Simulation summary

IrNiSi (F-43m, No. 216) by SevenNet-l3i5 (machine-learned potential) (remark: doubtful: the cell is unstable against strain in DFT) → C11 249.5 GPa, C12 252.2 GPa, C44 -6.01 GPa
BeLu2P2S (P-6m2, No. 187) by PBE (remark: doubtful: the cell is unstable against strain in DFT) → C11 81.82 GPa, C12 41.62 GPa, C13 41.17 GPa, C33 162.8 GPa, C44 -46.23 GPa
ordered PbS0.5Se0.5 (P3m1, No. 156) by PET-OMat-S (machine-learned potential) → C11 48.31 GPa, C12 50.69 GPa, C13 9.32 GPa, C33 49.54 GPa, C44 10.69 GPa
As2Co2NiPd (P-62m, No. 189) by PET-OMat-S (machine-learned potential) → C11 179.3 GPa, C12 195.2 GPa, C13 132.2 GPa, C33 157.6 GPa, C44 -33.88 GPa
C8Si7Zr (P3m1, No. 156) by PET-OMat-S (machine-learned potential) → C11 415.7 GPa, C12 89.46 GPa, C13 59.26 GPa, C33 465.9 GPa, C44 -90.00 GPa
FeMgO2 (R-3m, No. 166) by PET-OMat-S (machine-learned potential) → C11 237.6 GPa, C12 106.5 GPa, C13 87.90 GPa, C33 277.5 GPa, C44 -37.94 GPa
RuNiSi (F-43m) by PBEsol → C11 225.5 GPa, C12 207.1 GPa, C44 -3.32 GPa
CoTi2 (Fm-3m) by MACE-MPA-0 (machine-learned potential) → C11 212.7 GPa, C12 87.89 GPa, C44 0.01 GPa
bcc In by CHGNet 0.3.0 (machine-learned potential) → C11 32.13 GPa, C12 38.44 GPa, C44 2.22 GPa
MgO2Sn (P4mm, No. 99) by optB88-vdW → C11 94.20 GPa, C12 77.15 GPa, C13 9.61 GPa, C33 14.96 GPa, C44 -3.88 GPa
BiSH (P4/nmm) by SevenNet-0 (machine-learned potential) (remark: doubtful: it relaxed to a cell whose proportions differ from the given one's by over 8%) → C11 135.9 GPa, C12 73.19 GPa, C13 92.94 GPa, C33 111.1 GPa, C44 -4.97 GPa
BrCdNZn (R3m, No. 160) by PET-OMat-S+D3(BJ) (machine-learned potential) → C11 141.0 GPa, C12 61.65 GPa, C13 29.76 GPa, C33 104.2 GPa, C44 0.67 GPa